Computed values

## MgAgAs-type TiPtGe, Lu-for-Pt substitution (Lu_Pt), with 6.25% lutetium
DFT (r2SCAN) results
remark: doubtful: the cell's symmetry or starting geometry may have kept it from a lower structure
cell spin magnetic moment: 3 Bohr magnetons
max. atomic spin moment ms: 0.694 Bohr magnetons

## hexagonal BaRh3Ge2 (space group P6/mmm)
HSEsol results
bulk elastic modulus: 151 GPa

## O1-NiO2 (space group P-3m1)
evGW0@PBEsol results
theoretical largest energy gap near the Fermi level: 2.014 eV
theoretical E_gap (HOMO-LUMO): 2.014 eV

## ZrAuGe2 (space group P4/nmm), Si substituting for Ge (next to 4 Ge and 4 Zr), 1 in 16
DFT (r2SCAN) results
length of lattice vector a: 3.902 Å
cell length c: 9.490 Å
average distance from the dopant site to its 8 nearest neighbors: 2.806 Å
volumetric strain based on volume per atom: -0.383 %

## tetragonal La2ScAg (space group P4mm)
DFT (LDA) results
near-Fermi-level density of states (DOS, window half-width ≈ 0.4 eV): 1.365 states/eV per atom

## GeBi2S4 (space group R-3m)
HLE17 results
theoretical E_gap: 1.37 eV

## orthorhombic Fe5PtPdNi3 (space group Amm2)
SOGGA results
remark: doubtful: it includes the strain energy of another functional's geometry
enthalpy of formation: -0.07 eV atom⁻¹

## TiGeO4 (space group C2/m), (100) surface, 4.7 Å film
hybrid DFT (HSE06) results
average nearest-neighbor distance: 1.842 Å
slab thickness between the outermost nuclei: 3.291 Å
minimum atomic pair distance r_min: 1.800 Å

## rhombohedral V3C2 (space group R-3c), neutral H interstitial (H_i), 40-atom host supercell
DFT-PBEsol results
near-Fermi-level density of states (DOS, window half-width ≈ 0.4 eV): 0.560 states/eV per atom

## Ir7Ni (space group Fm-3m), Pt substituting for Ni, 1 in 4
DFT-PBEsol results
remark: doubtful
cell spin magnetic moment: 2.003 Bohr magnetons
max. atomic spin moment ms: 0.332 Bohr magnetons

## triclinic Fe2Co4Ni3Pd (space group P1)
EAM (force field) results
bulk elastic modulus: 160 GPa

## monoclinic MgCd2Zn4S7 (space group Cm), As-for-S substitution (As_S) (site 6 of 7), on 1 of 14 sublattice sites
DFT (r2SCAN) results
ΔE_sub: 2.83 eV

## HfTi2SiC4 (space group P3m1), (11-20) surface, 6.7 Å film
HISS results
remark: doubtful: it includes the strain energy of another functional's geometry
surface formation energy: 1.96 J/m2

## Ag3GaAl2 (space group Pmmn), (010) surface, 17.5 Å film
DFT (LDA) results
vacuum work function: 4.29 eV

## tetragonal NbNi2Zn3 (space group P4/mmm), (101)-oriented surface, thickness t = 10.9 Å
DFT (r2SCAN) results
surface formation energy: 2.13 J/m2

## monoclinic Ni6AuZn5 (space group P2/m), neutral Zn vacancy (V_Zn) (next to 8 Ni and 4 Zn), 24-atom host supercell, chemical potentials taken from the elemental phases
SevenNet-l3i5 (machine-learned potential) results
defect formation enthalpy ΔHf: 1.85 eV

## Hf2Ni4ZnGa, (10-10) slab, thickness of about 10 Å, with substitution of the outermost Ni by Co
hybrid DFT (HSE06) results
spin polarisation near the Fermi level: 5.57 %
max. atomic spin moment ms: 1.851 Bohr magnetons

## Cs2TlAs (space group P21/m), (010) surface, 7.5 Å film
HSE12s results
electron affinity χ: 1.75 eV

## tetragonal La2Cu4AlSn3 (space group P-4m2), neutral Al on the La site (Al_La), 30-atom host supercell, chemical potentials taken from the elemental phases
DFT-PBEsol results
defect formation enthalpy ΔHf: 3.82 eV

## rhombohedral NdOF (space group R-3m)
optB86b-vdW+U results
total magnetic moment per atom: 1.00 μ_B/atom

## cubic AuSnSb (space group P213), Ge-for-Sb substitution (Ge_Sb), on 1 of 8 sublattice sites
PET-OMat-S (machine-learned potential) results
ΔE_sub: 0.42 eV

## orthorhombic CoPTe (space group Pbca)
hybrid DFT (HSE06) results
bulk elastic modulus: 121 GPa

## trigonal Au3InBi (space group P3m1)
DFT-PBEsol results
average volume per atom: 22.4 Å³/atom

## tetragonal VCr8 (space group I4/mmm), (100)-oriented surface, thickness t = 17.0 Å
DFT (r2SCAN) results
remark: doubtful: a missing or small moment may come from starting with too little spin, or none
minimum atomic pair distance r_min: 2.231 Å